DFT results

Crystal & Symmetry & Functional & Lowest optical phonon at the zone centre (negative if imaginary) [cm⁻¹] \\
\hline
orthorhombic PbSrHfTiO$_6$ & No. 25 & SevenNet-l3i5 (machine-learned potential) & 28.16 \\
hexagonal TaCo$_6$Ge$_6$ & No. 191 & SevenNet-0 (machine-learned potential) & -62.55 \\